DFT results

crystal; system; functional; remark; result
H/4H-SiC(0001) at a coverage of one H on every surface Si site; etch step (*C)3Si• + ClF3(g) → (*C)3SiF + ClF2(g) (the dangling bond taking F from ClF3), supercell cross-section 0.98 nm²; r²SCAN+rVV10; "a structure isn't fully relaxed; on the hexagonally stacked one of this polytype's two terraces"; bond length d_Si–F in the product for the bond formed in the reaction 1.61 Å
NH₂/NH-terminated β-Si₃N₄(10-10) (4.5 NH₂/nm², 4.5 NH/nm²); etch step (*N)3SiF + HF(g) + NH3(g) → (*N)2SiF2 + *NH + NH3(g) (HF breaking the Si-N back bond, with NH3 as the proton's relay), supercell cross-section 1.32 nm²; r²SCAN+rVV10; -; "bond length d_Si–F in the product for the bond formed in the reaction 1.60 Å; bond length d_N–H in the product for the bond formed in the reaction 1.02 Å"
low-cristobalite SiO₂(101) carrying 4.9 single silanol (≡Si–OH) sites per nm²; "etch step (*CH2)2(*O)SiF + CH3F(g) → (*CH2)2SiF2 + *OCH3 (CH3F breaking the Si-O back bond; CH2 in place of two of the site's O neighbours), supercell cross-section 1.63 nm²"; r²SCAN+rVV10; -; "bond length d_Si–F in the product for the bond formed in the reaction 1.60 Å; bond length d_O–C in the product for the bond formed in the reaction 1.43 Å"